{"formula": "AgAt6Au2Li3", "sg": "P31m", "xc": "AM05", "remark": "doubtful: it includes the strain energy of another functional's geometry", "energy of mixing from LiAgAt2 and LiAuAt2 in the P3m1 structure [meV/atom]": 2.462}